We ran r2SCAN on tetragonal Ga5 Sn4 [#139] and found that its real dielectric function ε_1(633 nm) is -47 and its imaginary part of the dielectric function at 633 nm is 27.